Q: What does MACE-MPA-0 (machine-learned potential) give for SrHfZn2 (space group P4/mmm)?
A: The lowest ω_opt(Γ) (< 0 if imaginary) is 72.38 1/cm.

Task: estimate the PET-OMAD-S (machine-learned potential) result for Ta5NbC3N3 (space group Amm2).
Answer: lowest ω_opt(Γ) (< 0 if imaginary) 134.8 1/cm

Q: What does DFT (PBEsol) give for Ta2VC3 (space group Immm)?
A: The lowest ω_opt(Γ) (< 0 if imaginary) is 143.6 1/cm.

Q: What does PET-OMat-S (machine-learned potential) give for TiTaSiGe (space group Pmn21)?
A: The lowest ω_opt(Γ) (< 0 if imaginary) is 76.13 1/cm.

Task: estimate the PBE+D3(BJ) result for SbVC2 (space group R3m).
Answer: lowest ω_opt(Γ) (< 0 if imaginary) 92.44 1/cm

Task: estimate the PET-OMat-S (machine-learned potential) result for LiYAlSi2 (space group Imm2).
Answer: lowest ω_opt(Γ) (< 0 if imaginary) 101.1 1/cm

Q: What does SevenNet-l3i5 (machine-learned potential) give for LaY (space group P-6m2)?
A: The lowest ω_opt(Γ) (< 0 if imaginary) is 49.06 1/cm.

Q: What does PET-OMat-S (machine-learned potential) give for TiPdSi2 (space group P21/m)?
A: The lowest ω_opt(Γ) (< 0 if imaginary) is 81.99 1/cm.